We ran LDA on RhMnCaP2 (space group I-4m2, #119) and found that its calculated band gap is 0.0 eV.
When HgK2Cl4(010) (space group C2/m, #12) (film thickness 10.4 Å) is calculated with HSE06, the calculated band gap is 4.1 eV.